Computed values

Formula, System, Theory, Remark, Result
"fluorinated β-Ga2O3(010), with 2.9 terminal F and 8.7 bridging F per nm²", "etch step HF(g) → F (on 1 Ga) + H (on 1 O) (HF splitting its H-F bond, starting over Ga and O), 1.37 nm² surface cell", r2SCAN+rVV10, "not checked against measurements; the surface is metastable, as it has a lower form", "reactant adsorption energy (negative if bound) -1.39 eV; product energy relative to the separated reactants -0.60 eV; energy of the same dissociation (from the separated reactants to its lowest product found, which may be bonded otherwise than in the equation) -0.96 eV"
rutile TiO2, "film with 0% biaxial strain in the (111) plane, I212121 symmetry, ideal rutile frame with a ≤ b", PBEsol, the same calculation in r2SCAN+rVV10 missed its lab check; its symmetry isn't settled; r2SCAN+rVV10 missed a lab check of how strain shifts anatase's soft mode; undoped rutile TiO2 comes out much too soft, frequency of the soft mode polarized along a 105 cm⁻¹; b-axis soft-mode frequency 105 cm⁻¹; soft-mode frequency along the c axis 74 cm⁻¹; fractional soft-mode contribution to ε_ion along a 0.49; relative weight of the soft mode in the phonon part of the permittivity (E ∥ b) 0.49; Δε_soft/ε_ion along c 1
acetone adsorbed on bare Cu2O(111), "adsorbed without dissociation, 0.81/nm²", r2SCAN+rVV10, -, "total Bader charge summed over the adsorbate atoms, net of nuclear charge 0.03 e; vacuum level shift upon adsorption -1.21 eV"
[Cu(C3H6NO3)(H2O)4]⁺ in aqueous solution, "octahedral, doublet, ligand bound by 1 amine N and 1 carboxyl O, protonated at alcohol O; ligand, in any protonation state: L-serinate", B3LYP-D4/C-PCM with no outer waters, -, Cu–O(carboxyl) bond length 1.964 Å; distance from the Cu center to the coordinated amine nitrogen 2.008 Å; shortest copper–water bond length 2.045 Å; longest Cu–water bond distance 2.411 Å
gaseous GaBr3⁻, "doublet, anion of: gallium tribromide", ωB97X-D3(BJ), -, Ga–Br distance (center to ligand) 2.402 Å; Br–Ga–Br interatomic angle 108 degrees
"Ti adatom on a free-standing 1T-ZrS2 monolayer with a nearest-neighbour S divacancy across the layer, one vacancy in the top and one in the bottom face", -, HSE06+rVV10 on r2SCAN+rVV10 geometries, the same calculation in r2SCAN+rVV10 missed its lab check; includes a lasting relaxation of the sheet; the empty opening is metastable, E_sheet + E_free atom − E_sheet+atom at the most stable site 4.55 eV; saddle-point energy for permeation relative to the free atom -3.01 eV; lowest-energy-site energy with respect to an adatom on the pristine monolayer -0.31 eV; energy of the penetration transition state referenced to the adatom on the pristine sheet 1.23 eV
vapor-phase IrF3(OH) splitting into neutral IrF3 and OH fragments, -, PBE0-D3(BJ)//ωB97X-D3(BJ), not checked against measurements, ΔE_diss(0 K) 3.27 eV
amorphous InGaZnO4, "In atom (bonded to 5 O; 3.48 Å from the defect) at an O vacancy (charge +2; the missing O was bonded to 1 In, 2 Ga and 1 Zn; nearest metals Ga at 2.2 Å, Ga at 2.2 Å, In at 2.3 Å, Zn at 2.7 Å and In at 3.3 Å)", HSE06 on r2SCAN geometries, "such values missed their lab check, which had only other elements; a learned potential made the glass", quadrupole coupling constant C_Q of ¹¹⁵In -278 MHz